r2SCAN run on Sc2Rh3In (space group R-3m) finished: root-mean-square Fermi speed ⟨v_F²⟩^(1/2) = 3.89 10⁵ m/s, a-axis plasma energy ħω_p = 3.17 eV, plasma energy along the b direction = 3.17 eV, ωp,c = 5.11 eV
r2SCAN run on half-Heusler TiPtGe finished: total magnetic moment per atom = 0.00 Bohr magnetons per atom
r2SCAN run on ZrGeSi (space group Cmcm) finished: density ρ = 6.07 g/cm³, decomposition energy (negative if stable) = 8 meV atom⁻¹, cohesion energy = 5.39 eV atom⁻¹, DOS at the Fermi level = 0.20 per eV per atom
r2SCAN run on BaGe3 (space group P63/mmc) finished: density ρ = 5.66 g/cm³, decomposition energy (negative if stable) = 83 meV atom⁻¹, cohesion energy = 3.81 eV atom⁻¹, DOS at the Fermi level = 0.34 per eV per atom
r2SCAN run on Nb6OsAl (space group Pm-3), (312) surface finished: E_surf = 2.67 J/m^2
r2SCAN run on VNi2Pt (space group P4/mmm) finished: E_form = -0.32 eV atom⁻¹
r2SCAN run on gamma-Ge3N4 (space group Fd-3m) finished: density ρ = 6.52 g/cm³, decomposition energy (negative if stable) = 98 meV atom⁻¹, cohesion energy = 4.43 eV atom⁻¹; vs measured: density 6.57 g/cm³ (γ, spinel)
HSE06 run on MgZr2O5 (space group Cmcm) finished: total magnetic moment per atom = 0.00 Bohr magnetons per atom
r2SCAN+rVV10 run on EuZn2Sn2 (space group P4/nmm), (101) surface finished: E_surf = 0.82 J/m^2
a hydrogen-like model (on r2SCAN+rVV10's band mass) run on MgHg3S4 (space group P-43m), Zn at an interstitial site (remark: a hydrogen-like estimate) finished: depth of the defect donor level below the conduction band edge (DD-RSH-CAM functional) = 0.01 eV, DD-RSH-CAM energy separation between the deepest defect level and the nearer of the VBM and CBM = 0.02 eV
r2SCAN run on BaPd5Si2 (space group Immm), (121) surface finished: vacuum work function = 3.80 eV
r2SCAN run on SrTi2Bi2O (space group P4/mmm) finished: E_form = -1.36 eV atom⁻¹
r2SCAN run on BaMg3Pb9 (space group C2/m) finished: volume = 30.2 Å³/atom
DD-r2SCANH with spin-orbit coupling run on CdZn4Te5 (space group P3m1) finished: calculated electronic band gap = 1.85 eV
r2SCAN run on WCr2 (space group I4/mmm), (110) surface finished: E_surf = 3.07 J/m^2
r2SCAN run on Hf3GeN2 (space group P63/mmc), (10-10) surface finished: E_surf = 1.69 J/m^2
r2SCAN+rVV10 run on Sr2CaZr3O9 (space group P4/mmm), (110) surface, atoms: as cut, against: water finished: semi-local DFT ionization potential (IP) = 8.53 eV, electron affinity at the semilocal level = 4.63 eV
r2SCAN+rVV10 run on Rb2RuONBr5 (space group Pnma), neutral Ru vacancy, Ru-rich finished: formation enthalpy = 4.48 eV
r2SCAN run on CdInSbTe (space group Pmn21) finished: volume = 35.3 Å³/atom
r2SCAN run on RbLiZn2O3 (space group P42/mnm) finished: total magnetic moment per atom = 0.00 Bohr magnetons per atom
r2SCAN run on rock-salt YBi (space group Fm-3m) finished: modulus of rigidity = 36 GPa, Young's modulus E = 90 GPa
HSE06 run on cubic Sr2Si (space group Fm-3m) finished: total magnetic moment per atom = 0.00 Bohr magnetons per atom
r2SCAN+rVV10 run on ZrFeP (space group Pnma), (210) surface, no spin finished: E_surf = 2.38 J/m^2
r2SCAN+rVV10 run on HfNbB2 (space group Amm2), (001) surface finished: E_surf = 2.86 J/m^2
r2SCAN run on AuAl (space group Pnma) finished: total magnetic moment per atom = 0.00 Bohr magnetons per atom
r2SCAN run on phi-AgIn2 (space group I4/mcm) finished: bulk modulus = 61 GPa
r2SCAN+D4 run on Bi2GeSe4 (space group R-3m) finished: total magnetic moment per atom = 0.00 Bohr magnetons per atom
revTPSS run on YAl (space group Cmcm) finished: density ρ = 3.96 g/cm³, DOS at the Fermi level = 1.17 per eV per atom; vs measured: density 3.921 g/cm³ (X-ray density)
r2SCAN run on Mn3Pt7 (space group Cmmm), elements: metals finished: lowest antisite pair formation energy = 0.45 eV
r2SCAN run on NbO(AsO4) (space group P4/n), (001) surface finished: E_surf = 0.40 J/m^2
r2SCAN run on Cu2AgSn (space group P63/mmc), (11-21) surface finished: vacuum work function = 4.49 eV
r2SCAN run on sigma-phase Ta11Al4, (310) surface finished: E_surf = 2.59 J/m^2